r2SCAN+SOC run on hexagonal TaB2 finished: density of states within about 0.4 eV of the Fermi level = 0.301 states/eV per atom
r2SCAN+D3(BJ) run on SnZnRhRu (space group F-43m), substitutional Ga impurity at the Zn site (GaZn), substitution level 1/8 finished: density of states within about 0.4 eV of the Fermi level = 0.287 states/eV per atom
r²SCAN run on Cu6NiGe (space group Amm2) finished: density of states within about 0.4 eV of the Fermi level = 0.383 states/eV per atom
PBEsol run on Ni5AgSe8 (space group I-4m2) finished: density of states within about 0.4 eV of the Fermi level = 0.633 states/eV per atom
r²SCAN run on AgCu3 (space group P4/mmm) finished: density of states within about 0.4 eV of the Fermi level = 0.283 states/eV per atom
r2SCAN+SOC run on GaTi2 (space group Cmcm) finished: density of states within about 0.4 eV of the Fermi level = 0.935 states/eV per atom
SOGGA run on CoLa2 (space group R-3m) finished: density of states within about 0.4 eV of the Fermi level = 0.943 states/eV per atom
PBEsol run on Mo2N (space group Pmmn), neutral Mo vacancy (14-fold site), 24-atom cell finished: density of states within about 0.4 eV of the Fermi level = 0.529 states/eV per atom
r²SCAN run on SnIn3Ti12 (space group Pmmm) finished: density of states within about 0.4 eV of the Fermi level = 1.370 states/eV per atom
r2SCAN-L run on Mn4GeS8 (space group R-3m), neutral Mn vacancy (VMn) (site 1 of 2), periodic cell with 26 atoms finished: density of states within about 0.4 eV of the Fermi level = 0.377 states/eV per atom, spin polarisation near the Fermi level = -10.88 %, net spin moment of the cell = 20.47 μB, largest spin moment on one atom = 3.839 μB
r²SCAN run on RbF2 (space group I4/mmm), substitutional Ba impurity at the Rb site (BaRb), substitution level 1/8 finished: density of states within about 0.4 eV of the Fermi level = 0.854 states/eV per atom
vdW-DF run on Zn4LaMg8 (space group C2/m), substitutional Al impurity at the Mg site (AlMg) (12-fold site), substitution level 1/16 finished: density of states within about 0.4 eV of the Fermi level = 0.356 states/eV per atom
r2SCAN+rVV10 run on γ-AlTi (space group P4/mmm), substitutional Cr impurity at the Al site (CrAl), substitution level 1/16 finished: density of states within about 0.4 eV of the Fermi level = 0.816 states/eV per atom
r²SCAN run on Ca4MgAg5 (space group P4/mmm), Sr substituting for Ca (8-fold site), 1 in 16 finished: density of states within about 0.4 eV of the Fermi level = 0.540 states/eV per atom
PBEsol run on Pd3Pt4Ru (space group I4/mmm), neutral Pd-on-Ru antisite defect (PdRu), periodic cell with 32 atoms finished: density of states within about 0.4 eV of the Fermi level = 1.461 states/eV per atom
HSE06 run on In2CaBa2Sb4 (space group C2/m), neutral Ba-on-Ca antisite defect (BaCa), periodic cell with 36 atoms finished: density of states within about 0.4 eV of the Fermi level = 0.190 states/eV per atom
r2SCAN+rVV10 run on WReS4 (space group Pmmn) finished: density of states within about 0.4 eV of the Fermi level = 0.387 states/eV per atom
HISS run on SnInNi6 (space group P-6m2), neutral In-on-Ni antisite defect (InNi) (site 1 of 2), periodic cell with 24 atoms finished: density of states within about 0.4 eV of the Fermi level = 0.335 states/eV per atom
HSE06 run on AlPtHf (space group P-62c) finished: density of states within about 0.4 eV of the Fermi level = 0.293 states/eV per atom
PBEsol run on Ga5Mg6N (space group R-3c) finished: density of states within about 0.4 eV of the Fermi level = 0.279 states/eV per atom, shear modulus (Hill average) = 19.98 GPa, Young's modulus (Hill average) = 53.68 GPa, elastic constant C11 = 79.22 GPa, elastic constant C12 = 46.67 GPa, elastic constant C13 = 45.10 GPa
r²SCAN run on Cu4CaSrO6 (space group Pmm2) finished: density of states within about 0.4 eV of the Fermi level = 0.287 states/eV per atom
PBEsol run on AgCuZrSi2 (space group F222) (remark: doubtful: it relaxed to a cell whose proportions differ from the given one's by over 8%) finished: density of states within about 0.4 eV of the Fermi level = 0.282 states/eV per atom, energy of mixing from ZrCu2Si2 and ZrAg2Si2 in the I4/mmm structure = 32.91 meV/atom
r2SCAN+D3(BJ)-ATM run on Mo4ZrY (space group F-43m), neutral Y vacancy (VY), periodic cell with 24 atoms finished: density of states within about 0.4 eV of the Fermi level = 1.007 states/eV per atom
HSE12s run on PdRh3Ba2Sb4 (space group C222) finished: density of states within about 0.4 eV of the Fermi level = 0.428 states/eV per atom
LDA run on Pt4S2Se3Te3 (space group P1), neutral Te-on-Pt antisite (next to 2 S and 4 Te), 24-atom cell finished: density of states within about 0.4 eV of the Fermi level = 0.321 states/eV per atom
LDA run on Ni5CuTe8 (space group I-4m2), neutral N interstitial (N_i), periodic cell with 28 atoms finished: density of states within about 0.4 eV of the Fermi level = 0.593 states/eV per atom
r2SCAN-L run on AgTaS3 (space group Cmcm), Mg substituting for Ag, 1 in 6 finished: density of states within about 0.4 eV of the Fermi level = 0.153 states/eV per atom
HISS run on InAu4 (space group C2/m) finished: density of states within about 0.4 eV of the Fermi level = 0.228 states/eV per atom
r2SCAN+SOC run on RhMoP (space group Pnma) finished: density of states within about 0.4 eV of the Fermi level = 0.426 states/eV per atom
r2SCAN+SOC run on Ca2Ni3GaSi4 (space group P-4m2) finished: density of states within about 0.4 eV of the Fermi level = 0.382 states/eV per atom
M06-SX run on SrMg2SnSi (space group I4mm), Ga substituting for Sn, 1 in 5 finished: density of states within about 0.4 eV of the Fermi level = 0.240 states/eV per atom
HSE06 run on La3CaSe4 (space group Pm-3m), neutral Se vacancy (VSe) (next to 6 La), periodic cell with 32 atoms finished: density of states within about 0.4 eV of the Fermi level = 0.407 states/eV per atom